crystal  space group  system  theory  volume [Å³ per atom]
ordered Hg₀.₅Mg₀.₅Se  Pmc2₁, #26  +2.4% (001) biaxial strain  HSE  28.7